{"compound": "HfZrTaSe6", "space_group": "R3, #146", "method": "r2SCAN", "density of states within about 0.2 eV of the Fermi level [states/eV per atom]": 0.404}